Simulation summary

Q: What does PBEsol ΔSCF on r²SCAN+rVV10 geometries give for a surface Hf atom (bonded to 5 O and F, and to Cl of the adsorbate; 3.4 Å below the adsorbate-free surface's top heavy atom) beside intact adsorbed ZrCl4 on amorphous HfO2 with 6.7 F per nm² (coverage 0.84 per nm²) (remark: its lab check passed, but had no case like this; one small patch, and a learned potential made the glass; the surface is metastable, as it has a lower form; its calibration, in a metal, may not carry over; a bond of the surface opens; less sure for a transition metal in a compound)?
A: The core-level Hf 4f7/2 binding energy (from the vacuum level of the adsorbate-free surface, calibrated to one measured line) is 22.09 eV.